Computed values

With r2SCAN+rVV10, we obtain for Na₅PS₄Cl₂ in Amm2, No. 38 a max. thickness-shear k² of 54.7 %.
With DFT-r2SCAN, we obtain for KSnF3 in R3c a max. thickness-shear k² of 47.9 %.
Calculations on HgLi₂Br₄ in P-42m, No. 111 with DFT-PBEsol yield a max. thickness-shear k² of 10.1 %, a maximum e31,f of 0.28 C m⁻² and a (e31,f²/ε)_max of 1.1 GPa.
Calculations on Ba₅O₆ in Cm, No. 8 with DFT-PBEsol yield a max. thickness-shear k² of 19.9 %, a maximum e31,f of 1.90 C m⁻² and a (e31,f²/ε)_max of 9.3 GPa.